First-principles data

Within rev-vdW-DF2, the band of the antisymmetric Hf-N stretch of N bonded to two C and Hf (mixed with the rock of CH3 bonded to N; bend of OH bonded to Hf and Si; one mode per cell) at the reacting site after the step B-O-H* + Hf(NMe2)4 → B-O-Hf(NMe2)3* + HNMe2 (earlier: BCl3 binds at O-H and loses Cl as HCl, then H2O replaces the grafted group's Cl with OH, releasing HCl (twice)) on α-cristobalite SiO₂(101) surface with 4.9 single silanol groups per nm² (1.6 nm² surface cell) (remark: not checked against measurements; the product may have lower forms) is found to have an IR intensity per cell with the field normal to the surface of 9.8 km/mol.
The band of the C-C stretch of CH3 bonded to C (mixed with the rock of CH3 bonded to C; the 2nd highest in wavenumber of 3 such; one mode per cell) at the reacting site after the step Si-H* + Mo(NtBu)2(NMe2)2 → Si-Mo(NtBu)2(NMe2)* + HNMe2 on H/Si(100)-(2×1) at 1 ML coverage (one H on each dimerized Si) (1.2 nm² surface cell) was studied in GGA-PBEsol (remark: not checked against measurements; the product may have lower forms), where its IR intensity per cell with the field normal to the surface equals 0.2 km/mol.
Within GGA-PBEsol, the band of the antisymmetric Al-C stretch of CH3 bonded to Al (mixed with the skeletal bend at Al bonded to two C and two O; one mode per cell) at the reacting site after the step O-H* + AlMe3 → O-AlMe2* + CH4 on amorphous InGaZnO₄ with 6.9 OH/nm² (1.2 nm² surface cell) (remark: not checked against measurements; one small patch, and a learned potential made the glass; the product may have lower forms; rough, from few k-points) is found to have an integrated IR absorption intensity per cell, summed over both in-plane polarisations of 180 km/mol.
Within GGA-PBEsol, the band of the Si-N stretch of NH2 bonded to Hf and Si (one mode per cell) at the reacting site after the step N-H* + Hf(NMe2)4 → N-Hf(NMe2)3* + HNMe2 on β-Si₃N₄(0001) (NH₂: 6.0 nm⁻², NH: 6.0 nm⁻²) (1.5 nm² surface cell) (remark: not checked against measurements; the product may have lower forms) is found to have an IR intensity per cell with the field normal to the surface of 57 km/mol.